Computed values

## ScRhAs (space group Pnma, no. 62), (001) surface, slab thickness = 3.7 Å
SG4 results
remark: doubtful: it includes the strain energy of another functional's geometry
surface energy σ: 1.73 J/m2

## Nb4CoRh3 (space group Fmm2)
mBEEF results
remark: doubtful: it includes the strain energy of another functional's geometry
formation energy referenced to the Pmma phases of NbRh and NbCo: 22.66 meV atom⁻¹

## PbZnSe₂ (space group P6₃mc, no. 186), sheet, 1 monolayer
r2SCAN-L results
remark: doubtful
E_vac − E_VBM: 3.05 eV

## Zr₂Ni₄GaSb (space group C2/m, no. 12)
PBEsol results
N(E) within ~0.4 eV of EF: 0.560 states/eV per atom

## CsCuF₃ (space group P4/mbm, no. 127)
PBEsol+D3 results
N(E) within ~0.2 eV of EF: 0.222 states/eV per atom
spin polarization near the Fermi level: 1.35 %
highest spin moment of any atom: 0.074 μB

## Fe₂Al, (0001) film, ~10 Å thick ({111} of the parent cubic lattice)
mBEEF results
electron work function: 4.00 eV

## Sr4Sb2N (space group I4/mmm), (100) surface, 12.6 Å film
SCAN+rVV10 results
electron work function: 3.51 eV

## NiPd₃Au₂Zn₂ (space group Fmmm, no. 69)
PBEsol results
B0: 176 GPa